{"compound": "lanthanum (La)", "space_group": "Im3̄m", "method": "r2SCAN", "orbital-resolved DOS at EF for La 5d (eV⁻¹ per La atom)": 1.24, "orbital-resolved DOS at EF for La 4f (eV⁻¹ per La atom)": 0.13}
{"compound": "Pt₉Ti₂Y", "space_group": "P4/mmm", "method": "r2SCAN", "orbital-resolved DOS at EF for Y 4d (eV⁻¹ per Y atom)": 0.042, "orbital-resolved DOS at EF for Ti 3d (eV⁻¹ per Ti atom)": 0.13, "orbital-resolved DOS at EF for Pt 5d (eV⁻¹ per Pt atom)": 0.37}
{"compound": "AsLaRh₂Sn", "space_group": "P4/nmm", "method": "r2SCAN", "orbital-resolved DOS at EF for As 4p (eV⁻¹ per As atom)": 0.22}
{"compound": "Am₇O₁₂", "space_group": "R3̄", "method": "r2SCAN", "orbital-resolved DOS at EF for Am 6d (eV⁻¹ per Am atom)": 0.028, "orbital-resolved DOS at EF for Am 5f (eV⁻¹ per Am atom)": 0.81, "orbital-resolved DOS at EF for O 2p (eV⁻¹ per O atom)": 0.11}